Fr2Se2 (P-62m) by r2SCAN+rVV10 -> shear modulus 5 GPa, Young's modulus 13 GPa
Cs2PdBr6 (P-3m1) by HSE06 -> theoretical band gap 1.63 eV [experiment: Cs2PdBr6 (vacancy-ordered perovskite, Fm-3m): band gap = 1.6 eV (direct)]
InBF4 (I4_1/amd) by r2SCAN+rVV10 -> theoretical density 3.46 g/cc, E_hull (compound itself excluded from the hull) 40 meV atom⁻¹, cohesion energy 4.78 eV per atom
CuCrSe2 (R3m) by r²SCAN -> energy separation between spin-up and spin-down conduction band minima 0.00 eV
tetragonal PbSnF4 (P4/nmm) by GGA-PBE -> theoretical band gap 3.37 eV [experiment: PbSnF4 (fluorite, Fm-3m): band gap = 3.5 eV (quenched to room temperature)]
ReSi2N4 (R3m) by r²SCAN -> E_f -0.74 eV per atom
K2PtI4Br2 (I4/mmm) by r2SCAN+rVV10 -> theoretical density 4.93 g/cc, cohesion energy 2.81 eV per atom
ReRu2B3 (I4_1md) by r²SCAN -> magnetization M 0.00 μB per atom
NiCrO(PO4) (C2/c) by a test of r2SCAN+U's magnetic order (no splitting calculated) -> mean AM spin splitting at the HSE06 level 0.000 eV
Pb2MgTeO6 (R3) by HSE06 -> theoretical minimum direct energy gap 4.36 eV
Cu4TiTe4 (R3m) by HSE06 -> theoretical minimum direct energy gap 0.49 eV
KCrH3 (P6_3/mmc) by r²SCAN -> theoretical density 2.09 g/cc, cohesion energy 2.42 eV per atom
NbIrSi (F-43m) by r2SCAN+rVV10 -> theoretical density 10.09 g/cc, E_hull (compound itself excluded from the hull) 122 meV atom⁻¹, cohesion energy 7.21 eV per atom
LaWC (P4/nmm) by GGA-PBE -> magnetization M 0.00 μB per atom
RbCuPd2S4 (C2/m) by r²SCAN -> atomic volume 25.1 Å^3/atom
CrTiCl4 (C2/c) by r2SCAN+U+rVV10 -> atomic volume 23.1 Å^3/atom